an isolated pair of neutral H and F atoms, lowest electronic state found, spin-unrestricted by scalar-relativistic r2SCAN => N<sub>α</sub> − N<sub>β</sub> at R = 0.6 Å 0.00, N<sub>α</sub> − N<sub>β</sub> at R = 0.7 Å 0.00, N<sub>α</sub> − N<sub>β</sub> at R = 0.8 Å 0.00
an isolated pair of neutral As and La atoms, lowest electronic state found, spin-unrestricted by scalar-relativistic MP2 (remark: unlike r2SCAN's) => N<sub>α</sub> − N<sub>β</sub> at R = 1.5 Å 0.00
Mn–I pair (neutral atoms, isolated), lowest-energy state found, separate α and β spatial orbitals by scalar-relativistic ωB97M-V (remark: unlike r2SCAN's) => N<sub>α</sub> − N<sub>β</sub> at R = 1 Å 0.00, N<sub>α</sub> − N<sub>β</sub> at R = 2.2 Å 4
an isolated pair of neutral Sn and Ba atoms, lowest electronic state found, spin-unrestricted by scalar-relativistic PBE0 (remark: unlike r2SCAN's) => N<sub>α</sub> − N<sub>β</sub> at R = 0.6 Å 4
an isolated pair of neutral Ni and Hf atoms, lowest electronic state found, spin-unrestricted by scalar-relativistic r2SCAN => N<sub>α</sub> − N<sub>β</sub> at R = 1.6 Å 2, N<sub>α</sub> − N<sub>β</sub> at R = 1.8 Å 2
Mo–Sn pair (neutral atoms, isolated), lowest-energy state found, separate α and β spatial orbitals by scalar-relativistic r2SCAN => N<sub>α</sub> − N<sub>β</sub> at R = 0.8 Å 0.00, N<sub>α</sub> − N<sub>β</sub> at R = 0.9 Å 0.00, N<sub>α</sub> − N<sub>β</sub> at R = 1 Å 0.00, N<sub>α</sub> − N<sub>β</sub> at R = 1.1 Å 0.00, N<sub>α</sub> − N<sub>β</sub> at R = 1.2 Å 0.00, N<sub>α</sub> − N<sub>β</sub> at R = 1.3 Å 0.00
Ge–Cs pair (neutral atoms, isolated), lowest-energy state found, separate α and β spatial orbitals by scalar-relativistic r2SCAN => N<sub>α</sub> − N<sub>β</sub> at R = 0.8 Å 1, N<sub>α</sub> − N<sub>β</sub> at R = 0.9 Å 1, N<sub>α</sub> − N<sub>β</sub> at R = 1 Å 1, N<sub>α</sub> − N<sub>β</sub> at R = 1.1 Å 1, N<sub>α</sub> − N<sub>β</sub> at R = 1.2 Å 1, N<sub>α</sub> − N<sub>β</sub> at R = 1.3 Å 1
B–Lu pair (neutral atoms, isolated), lowest-energy state found, separate α and β spatial orbitals by scalar-relativistic LDA (remark: unlike r2SCAN's) => N<sub>α</sub> − N<sub>β</sub> at R = 0.2 Å 2, N<sub>α</sub> − N<sub>β</sub> at R = 0.3 Å 0.00
an isolated pair of neutral Li and Sc atoms, lowest electronic state found, spin-unrestricted by scalar-relativistic r2SCAN => N<sub>α</sub> − N<sub>β</sub> at R = 0.7 Å 2, N<sub>α</sub> − N<sub>β</sub> at R = 0.8 Å 2, N<sub>α</sub> − N<sub>β</sub> at R = 0.9 Å 2, N<sub>α</sub> − N<sub>β</sub> at R = 1 Å 2, N<sub>α</sub> − N<sub>β</sub> at R = 1.1 Å 2, N<sub>α</sub> − N<sub>β</sub> at R = 1.2 Å 2
O–Ta pair (neutral atoms, isolated), lowest-energy state found, separate α and β spatial orbitals by scalar-relativistic Hartree-Fock (remark: unlike r2SCAN's) => N<sub>α</sub> − N<sub>β</sub> at R = 0.7 Å 3, N<sub>α</sub> − N<sub>β</sub> at R = 0.8 Å 3, N<sub>α</sub> − N<sub>β</sub> at R = 1.1 Å 3, N<sub>α</sub> − N<sub>β</sub> at R = 1.2 Å 3
an isolated pair of neutral Ni and Pb atoms, lowest electronic state found, spin-unrestricted by scalar-relativistic PBE0 (remark: unlike r2SCAN's) => N<sub>α</sub> − N<sub>β</sub> at R = 2.2 Å 2
I–Os pair (neutral atoms, isolated), lowest-energy state found, separate α and β spatial orbitals by scalar-relativistic MP2 (remark: unlike r2SCAN's) => N<sub>α</sub> − N<sub>β</sub> at R = 1.2 Å 1, N<sub>α</sub> − N<sub>β</sub> at R = 1.6 Å 1
In–Ba pair (neutral atoms, isolated), lowest-energy state found, separate α and β spatial orbitals by scalar-relativistic ωB97M-V (remark: unlike r2SCAN's) => N<sub>α</sub> − N<sub>β</sub> at R = 0.6 Å 3, N<sub>α</sub> − N<sub>β</sub> at R = 0.9 Å 3
an isolated pair of neutral C and Kr atoms, lowest electronic state found, spin-unrestricted by scalar-relativistic LDA (remark: unlike r2SCAN's) => N<sub>α</sub> − N<sub>β</sub> at R = 0.3 Å 0.00, N<sub>α</sub> − N<sub>β</sub> at R = 0.45 Å 0.00, N<sub>α</sub> − N<sub>β</sub> at R = 0.5 Å 0.00
an isolated pair of neutral Ni and La atoms, lowest electronic state found, spin-unrestricted by scalar-relativistic Hartree-Fock (remark: unlike r2SCAN's) => N<sub>α</sub> − N<sub>β</sub> at R = 0.45 Å 5, N<sub>α</sub> − N<sub>β</sub> at R = 0.6 Å 1, N<sub>α</sub> − N<sub>β</sub> at R = 2 Å 3
Sr–Sb pair (neutral atoms, isolated), lowest-energy state found, separate α and β spatial orbitals by scalar-relativistic r2SCAN => N<sub>α</sub> − N<sub>β</sub> at R = 2.2 Å 1, N<sub>α</sub> − N<sub>β</sub> at R = 2.4 Å 1, N<sub>α</sub> − N<sub>β</sub> at R = 2.6 Å 1, N<sub>α</sub> − N<sub>β</sub> at R = 2.8 Å 1
an isolated pair of neutral Se and Pd atoms, lowest electronic state found, spin-unrestricted by scalar-relativistic LDA (remark: the basis may hold a barely bound electron too tightly; unlike r2SCAN's) => N<sub>α</sub> − N<sub>β</sub> at R = 0.35 Å 2
Cr–Lu pair (neutral atoms, isolated), lowest-energy state found, separate α and β spatial orbitals by scalar-relativistic MP2 (remark: less sure, as one determinant describes the pair poorly; unlike r2SCAN's) => N<sub>α</sub> − N<sub>β</sub> at R = 1.6 Å 1, N<sub>α</sub> − N<sub>β</sub> at R = 2 Å 1
an isolated pair of neutral Te and Ba atoms, lowest electronic state found, spin-unrestricted by scalar-relativistic LDA (remark: unlike r2SCAN's) => N<sub>α</sub> − N<sub>β</sub> at R = 0.6 Å 4
an isolated pair of neutral Y and Au atoms, lowest electronic state found, spin-unrestricted by scalar-relativistic MP2 (remark: unlike r2SCAN's) => N<sub>α</sub> − N<sub>β</sub> at R = 0.4 Å 0.00
Ge–Zr pair (neutral atoms, isolated), lowest-energy state found, separate α and β spatial orbitals by scalar-relativistic CCSD(T) (remark: unlike r2SCAN's) => N<sub>α</sub> − N<sub>β</sub> at R = 1.5 Å 0.00, N<sub>α</sub> − N<sub>β</sub> at R = 1.6 Å 0.00
an isolated pair of neutral P and Ru atoms, lowest electronic state found, spin-unrestricted by scalar-relativistic CCSD(T) (remark: unlike r2SCAN's) => N<sub>α</sub> − N<sub>β</sub> at R = 0.7 Å 1, N<sub>α</sub> − N<sub>β</sub> at R = 2 Å 1
Ge–Tl pair (neutral atoms, isolated), lowest-energy state found, separate α and β spatial orbitals by scalar-relativistic PBE0 (remark: unlike r2SCAN's) => N<sub>α</sub> − N<sub>β</sub> at R = 0.35 Å 3
Be–Ga pair (neutral atoms, isolated), lowest-energy state found, separate α and β spatial orbitals by scalar-relativistic r2SCAN (remark: spin-contaminated, so the true ground state's may differ) => N<sub>α</sub> − N<sub>β</sub> at R = 2 Å 1, N<sub>α</sub> − N<sub>β</sub> at R = 2.2 Å 1
Sc–La pair (neutral atoms, isolated), lowest-energy state found, separate α and β spatial orbitals by scalar-relativistic r2SCAN => N<sub>α</sub> − N<sub>β</sub> at R = 0.35 Å 2, N<sub>α</sub> − N<sub>β</sub> at R = 0.4 Å 2, N<sub>α</sub> − N<sub>β</sub> at R = 0.45 Å 4, N<sub>α</sub> − N<sub>β</sub> at R = 0.5 Å 2, N<sub>α</sub> − N<sub>β</sub> at R = 0.6 Å 2, N<sub>α</sub> − N<sub>β</sub> at R = 0.7 Å 0.00
Cr–Pd pair (neutral atoms, isolated), lowest-energy state found, separate α and β spatial orbitals by scalar-relativistic Hartree-Fock (remark: unlike r2SCAN's) => N<sub>α</sub> − N<sub>β</sub> at R = 0.6 Å 4, N<sub>α</sub> − N<sub>β</sub> at R = 1.1 Å 4
K–Fe pair (neutral atoms, isolated), lowest-energy state found, separate α and β spatial orbitals by scalar-relativistic r2SCAN => N<sub>α</sub> − N<sub>β</sub> at R = 0.2 Å 1, N<sub>α</sub> − N<sub>β</sub> at R = 0.25 Å 1, N<sub>α</sub> − N<sub>β</sub> at R = 0.3 Å 1, N<sub>α</sub> − N<sub>β</sub> at R = 0.35 Å 1, N<sub>α</sub> − N<sub>β</sub> at R = 0.4 Å 1, N<sub>α</sub> − N<sub>β</sub> at R = 0.45 Å 1
C–Nb pair (neutral atoms, isolated), lowest-energy state found, separate α and β spatial orbitals by scalar-relativistic LDA (remark: unlike r2SCAN's) => N<sub>α</sub> − N<sub>β</sub> at R = 0.4 Å 1, N<sub>α</sub> − N<sub>β</sub> at R = 0.45 Å 1, N<sub>α</sub> − N<sub>β</sub> at R = 0.5 Å 1
Pt–Au pair (neutral atoms, isolated), lowest-energy state found, separate α and β spatial orbitals by scalar-relativistic r2SCAN (remark: spin-contaminated, so the true ground state's may differ) => N<sub>α</sub> − N<sub>β</sub> at R = 0.45 Å 1, N<sub>α</sub> − N<sub>β</sub> at R = 1.3 Å 1
B–Tl pair (neutral atoms, isolated), lowest-energy state found, separate α and β spatial orbitals by scalar-relativistic r2SCAN => N<sub>α</sub> − N<sub>β</sub> at R = 0.2 Å 0.00, N<sub>α</sub> − N<sub>β</sub> at R = 0.25 Å 0.00, N<sub>α</sub> − N<sub>β</sub> at R = 0.3 Å 0.00, N<sub>α</sub> − N<sub>β</sub> at R = 0.35 Å 0.00, N<sub>α</sub> − N<sub>β</sub> at R = 0.4 Å 0.00, N<sub>α</sub> − N<sub>β</sub> at R = 0.45 Å 0.00
N–Mn pair (neutral atoms, isolated), lowest-energy state found, separate α and β spatial orbitals by scalar-relativistic CCSD(T) (remark: unlike r2SCAN's) => N<sub>α</sub> − N<sub>β</sub> at R = 0.125 Å 0.00, N<sub>α</sub> − N<sub>β</sub> at R = 0.15 Å 0.00, N<sub>α</sub> − N<sub>β</sub> at R = 0.5 Å 0.00
Fe–Ni pair (neutral atoms, isolated), lowest-energy state found, separate α and β spatial orbitals by scalar-relativistic ωB97M-V (remark: unlike r2SCAN's) => N<sub>α</sub> − N<sub>β</sub> at R = 2 Å 6